Computed values

Compound	Space group	Case	Theory	Bader charge of Si (ground state) [e]	Change in the Bader charge of Si (from the perfect crystal) [e]
beta-Si3N4	P63/m	C on N's site next to a vacancy of N, charge 0, on the N site with 3 Si at 1.73 Å and the N site with 3 Si at 1.73 to 1.74 Å, atom: Si with 1 C at 1.68 Å and 2 N at 1.70 Å, 1.7 Å from the defect	r2SCAN	2.80	-0.28